First-principles data

- N_C defect near the polar-face SiO2/4H-SiC interface, interface 1 (SiO2 on the silicon face, (0001), of 4H-SiC), 3.9 Å into the 4H-SiC: HISS (remark: one site in one model; the same calculation in HSE06 missed its lab check) Fermi level above the 4H-SiC VBM at which charge states +1 and -1 have equal formation energy 3.61 eV